Compound & Space group & Theory & Result \\
\hline
MnTeS & #216 & DFT-r2SCAN & E$_{hull}$ 139 meV per atom; cohesive energy (E$_{coh}$) 3.43 eV per atom; ρ 5.13 g cm⁻³; SOC-corrected formation energy -0.610 eV per atom \\
Y$_2$RhIrIn$_4$ & #38 & DFT-r2SCAN & average QTAIM atomic volume of Y 16.5 Å^3; average QTAIM atomic volume of Rh 23.6 Å^3; average QTAIM atomic volume of Ir 26.6 Å^3; average QTAIM atomic volume of In 22.7 Å^3 \\